[transition-state theory on ωB97M-V//r2SCAN+rVV10] amorphous Al2O3 surface bearing 7.2 OH groups per nm², Mo(CO)6 adsorbed on a full inhibitor layer of iodoethane (bound by EtI + H* → C2H5* + HI; 4.5 per nm²), lateral cell area: 1.11 nm² (remark: not checked against measurements; one patch of a glass that a learned potential made; the slab has a lower form; with estimated vibrations): Arrhenius desorption activation energy of the intact molecule at 250 °C = 0.56 eV, log10 of the molecular desorption rate constant in s⁻¹ at 150 °C = 9.7, log10 of the molecular desorption rate constant in s⁻¹ at 250 °C = 11.0, log10 of the molecular desorption rate constant in s⁻¹ at 350 °C = 11.8
[r2SCAN with HSE06 band edges] Si2ON2 (Cmc21), interstitial Mg, in the growth that favours it most, with chemical potentials relative to the elements of -1.45 eV for Mg (remark: a lower state may be missing; not checked against measurements): E_f(q = +1, EF = E_VBM) = 0.83 eV, E_f(q = 0, EF = E_VBM) = 4.61 eV